Calculated properties

formula, space group, system, theory, remark, result
HfTi2Nb2Sn2B8, P-6m2, -, DFT-r2SCAN, -, calculated density 7.54 g/cc; signed distance to the hull of all other phases (positive above) 96 meV/atom; cohesive energy Ec 6.43 eV per atom; N(EF) 0.27 per eV per atom
La9Gd3OCl34, Pm, -, DFT-r2SCAN, the magnetic order is undecided, highest magnetic moment on any atom 6.86 μB; magnetization 0.07 T; energy by which FM order is favored over the best competing order -1 meV per magnetic atom
Si33C31, Pm, start: r²SCAN, GW (G0W0@r2SCAN), -, calculated energy band gap 2.37 eV
Al5Mo7N14, Cmcm, -, DFT-PBEsol, -, E_f -0.95 eV per atom